DFT results

Si2CN4 in Aea2, Sc on C's site by r²SCAN (remark: this charge state isn't settled) → local moment on the Sc atom (charge +2, in its PAW sphere) 0.01 μB, local moment on the Sc atom (charge 0, in its PAW sphere) -0.09 μB, local moment on the Sc atom (charge -2, in its PAW sphere) 0.02 μB